DFT results

| crystal | symmetry | case | method | magnetic moment [μB/atom] |
|---|---|---|---|---|
| RbVMnO6 | Imma | +2.25% isotropic strain within the (100) plane | r²SCAN | 0.1 |
| Mo2AgTe4 | Fd-3m | - | PBE | 0.7 |
| CoNiAl2 | P4/mmm | - | AM05 | 0.1 |
| Mn2AuAl | Pmmm | -0.75% isotropic strain within the (001) plane | PBEsol | 1.5 |
| manganese selenide | R-3m | +2% isotropic strain within the (0001) plane | vdW-DF | 0.0 |
| RuCo3Si4 | R3 | - | revPBE | 0.1 |
| EuSnNSb | P3m1 | - | PBE | 1.7 |
| MgCuZn4O6 | P3m1 | at 2 GPa | PBE | 0.0 |
| KFe2S6 | Fd-3m | lattice fixed to that of KOs2S6 | PW91 | 0.5 |
| VPtSe4 | P2/m | - | LDA (VWN) | 0.2 |
| V4Fe3AgO12 | R-3 | - | r²SCAN | 0.8 |
| Fe6PtCo | P4/mmm | +3% biaxial strain in (110), no Poisson relaxation | MS2 | 2.4 |
| MnPtPdNi | Pmmm | - | PBEsol | 1.2 |
| MnO | R-3m | -1% uniaxial strain along [11-20] | PBEsol | 0.0 |
| CaFe6Bi2 | P3m1 | - | PBE | 1.7 |
| CrTi2TaC4 | Cmmm | [001] axis strained uniaxially by -1% | PBE | 0.0 |